Within MACE-MPA-0 (machine-learned potential), MnCdSe2 (Pmm2) (remark: not the ground state) is found to have a bulk elastic modulus of 42 GPa.